{"formula": "3C-silicon carbide", "sg": "No. 216", "case": "Pd_{C}, charge state +2, free-carrier scattering neglected, defect concentration 1 × 10²⁰ cm⁻³", "xc": "r²SCAN + T-matrix and Boltzmann transport", "remark": "this method missed its lab check on dopants that give free carriers; the defect's scattering is probably a little low", "mean phonon-defect scattering rate from the force-constant change alone (2 THz) [ns⁻¹]": 0.21, "mean phonon-defect scattering rate from the force-constant change alone (3 THz) [ns⁻¹]": 1.6, "mean phonon-defect scattering rate from the force-constant change alone (4 THz) [ns⁻¹]": 27, "mean phonon-defect scattering rate from the force-constant change alone (6 THz) [ns⁻¹]": 43, "mean phonon-defect scattering rate from the force-constant change alone (8 THz) [ns⁻¹]": 90, "mean phonon-defect scattering rate from the force-constant change alone (12 THz) [ns⁻¹]": 98}
{"formula": "indium gallium zinc oxide", "sg": "No. 160", "case": "Cr_{In}, ordered supercell, q = 0, 3 unpaired spins, defect density 1e20 cm⁻³", "xc": "HSE06 (partly with r²SCAN force constants) + T-matrix and Boltzmann transport", "remark": "the same calculation in r2SCAN missed its lab check; leaves out scattering by the defect's spin or reorientation; the real, disordered material conducts heat much less well", "mean phonon-defect scattering rate from the force-constant change alone (0.5 THz) [ns⁻¹]": 0.0019, "mean phonon-defect scattering rate from the force-constant change alone (1 THz) [ns⁻¹]": 0.029, "mean phonon-defect scattering rate from the force-constant change alone (1.5 THz) [ns⁻¹]": 0.15, "mean phonon-defect scattering rate from the force-constant change alone (2 THz) [ns⁻¹]": 0.48, "mean phonon-defect scattering rate from the force-constant change alone (3 THz) [ns⁻¹]": 22, "mean phonon-defect scattering rate from the force-constant change alone (4 THz) [ns⁻¹]": 18}
{"formula": "α-alumina", "case": "Cl_{O}, charge state +1, free-carrier scattering neglected, defect concentration 1 × 10²⁰ cm⁻³", "xc": "PBEsol (partly with r²SCAN force constants) + T-matrix and Boltzmann transport", "remark": "the same calculation in r2SCAN missed its lab check on dopants that give free carriers; the defect's scattering is probably a little low", "mean phonon-defect scattering rate from the force-constant change alone (2 THz) [ns⁻¹]": 0.27, "mean phonon-defect scattering rate from the force-constant change alone (3 THz) [ns⁻¹]": 1.4, "mean phonon-defect scattering rate from the force-constant change alone (4 THz) [ns⁻¹]": 5.1, "mean phonon-defect scattering rate from the force-constant change alone (6 THz) [ns⁻¹]": 66, "mean phonon-defect scattering rate from the force-constant change alone (8 THz) [ns⁻¹]": 120, "mean phonon-defect scattering rate from the force-constant change alone (12 THz) [ns⁻¹]": 140}
{"formula": "m-hafnium oxide", "case": "Y_{Hf}, charge state -1, free-carrier scattering neglected, defect concentration 1 × 10²⁰ cm⁻³", "xc": "PBEsol (partly with r²SCAN force constants) + T-matrix and Boltzmann transport", "remark": "the same calculation in r2SCAN missed its lab check on dopants that give free carriers; the defect's scattering is probably a little low; the host's anharmonic force constants fit less well than usual", "mean phonon-defect scattering rate from the force-constant change alone (1.5 THz) [ns⁻¹]": 0.69, "mean phonon-defect scattering rate from the force-constant change alone (2 THz) [ns⁻¹]": 2.2, "mean phonon-defect scattering rate from the force-constant change alone (3 THz) [ns⁻¹]": 9.0, "mean phonon-defect scattering rate from the force-constant change alone (4 THz) [ns⁻¹]": 19, "mean phonon-defect scattering rate from the force-constant change alone (6 THz) [ns⁻¹]": 29, "mean phonon-defect scattering rate from the force-constant change alone (8 THz) [ns⁻¹]": 46}
{"formula": "wurtzite GaN", "sg": "P63mc", "case": "interstitial Mg, charge +2, no free-carrier scattering, 1e20 defects/cm³", "xc": "PBEsol (partly with r²SCAN force constants) + T-matrix and Boltzmann transport", "remark": "the same calculation in r2SCAN missed its lab check on dopants that give free carriers; the defect's scattering is probably a little low", "mean phonon-defect scattering rate from the force-constant change alone (1 THz) [ns⁻¹]": 0.043, "mean phonon-defect scattering rate from the force-constant change alone (1.5 THz) [ns⁻¹]": 0.25, "mean phonon-defect scattering rate from the force-constant change alone (2 THz) [ns⁻¹]": 0.96, "mean phonon-defect scattering rate from the force-constant change alone (3 THz) [ns⁻¹]": 10, "mean phonon-defect scattering rate from the force-constant change alone (4 THz) [ns⁻¹]": 110, "mean phonon-defect scattering rate from the force-constant change alone (6 THz) [ns⁻¹]": 110}
{"formula": "cubic BAs", "sg": "F-43m", "case": "Ge on As's site, charge -1, no free-carrier scattering, 1e20 defects/cm³", "xc": "r²SCAN + T-matrix and Boltzmann transport", "remark": "this method missed its lab check on dopants that give free carriers; the change in the bonds probably reaches beyond the atoms calculated", "mean phonon-defect scattering rate from the force-constant change alone (1.5 THz) [ns⁻¹]": 0.0032, "mean phonon-defect scattering rate from the force-constant change alone (2 THz) [ns⁻¹]": 0.010, "mean phonon-defect scattering rate from the force-constant change alone (3 THz) [ns⁻¹]": 0.074, "mean phonon-defect scattering rate from the force-constant change alone (4 THz) [ns⁻¹]": 0.85, "mean phonon-defect scattering rate from the force-constant change alone (6 THz) [ns⁻¹]": 5.1, "mean phonon-defect scattering rate from the force-constant change alone (8 THz) [ns⁻¹]": 4.2}
{"formula": "beta-gallium oxide", "case": "Nb_{Ga}, q = +2 defects on Ga(oct) sites at 1E20/cm³, excl. free-carrier scattering", "xc": "PBEsol (partly with r²SCAN force constants) + T-matrix and Boltzmann transport", "remark": "the same calculation in r2SCAN missed its lab check on dopants that give free carriers; the defect's scattering is probably a little low", "mean phonon-defect scattering rate from the force-constant change alone (1.5 THz) [ns⁻¹]": 4.4, "mean phonon-defect scattering rate from the force-constant change alone (2 THz) [ns⁻¹]": 25, "mean phonon-defect scattering rate from the force-constant change alone (3 THz) [ns⁻¹]": 120, "mean phonon-defect scattering rate from the force-constant change alone (4 THz) [ns⁻¹]": 86, "mean phonon-defect scattering rate from the force-constant change alone (6 THz) [ns⁻¹]": 79}
{"formula": "zincblende aluminum arsenide", "sg": "No. 216", "case": "C_{Al}, charge state -1, free-carrier scattering neglected, defect concentration 1 × 10²⁰ cm⁻³", "xc": "HSE06 (partly with r²SCAN force constants) + T-matrix and Boltzmann transport", "remark": "the same calculation in r2SCAN missed its lab check on dopants that give free carriers; the defect's scattering is probably a little low; from a small supercell, whose images affect the defect strongly; the force constants are rough", "mean phonon-defect scattering rate from the force-constant change alone (0.5 THz) [ns⁻¹]": 0.045, "mean phonon-defect scattering rate from the force-constant change alone (1 THz) [ns⁻¹]": 0.83, "mean phonon-defect scattering rate from the force-constant change alone (1.5 THz) [ns⁻¹]": 5.3, "mean phonon-defect scattering rate from the force-constant change alone (2 THz) [ns⁻¹]": 23, "mean phonon-defect scattering rate from the force-constant change alone (3 THz) [ns⁻¹]": 34, "mean phonon-defect scattering rate from the force-constant change alone (4 THz) [ns⁻¹]": 31}